Computed values

At the AM05 level, ZnSiF6 (space group R-3) shows a formation energy of -2.92 eV per atom.
According to LDA, Sr₂AuBiO₆ (space group C2/m, #12) has a formation energy of -1.99 eV per atom.
According to LDA, HfIrPdIn (space group F4̄3m, #216) has a formation energy of -0.69 eV per atom.
At the r2SCAN+rVV10 level, ZrTiGeS₆ (space group P3m1, #156) shows a formation energy of -1.25 eV per atom.
According to PBEsol, Ba2CaV2O8 (space group R-3m) has a formation energy of -2.89 eV per atom.
According to r2SCAN, Al4NAs2Sb (space group I-4) has a formation energy of -0.56 eV per atom.
According to HSE06, BaAg₂Ga (space group R3̄m, #166) has a formation energy of -0.26 eV per atom.
According to BEEF-vdW, La2PdCu (space group Fm-3m) has a formation energy of -0.48 eV per atom.
According to SevenNet-l3i5 (machine-learned potential), Be₂CdZn₂Se₅ (space group R3m, #160) has a formation energy of -0.68 eV per atom.
According to PET-MAD-S 1.6 (machine-learned potential), Ca2BiCl (space group R-3m) has a formation energy of -1.58 eV per atom.
At the PET-OMat-S (machine-learned potential) level, BaSrCd₄In₂Ga₂ (space group Amm2, #38) shows a formation energy of -0.33 eV per atom.
At the r2SCAN level, CaCuGe (space group P4/nmm) shows a formation energy of -0.49 eV per atom.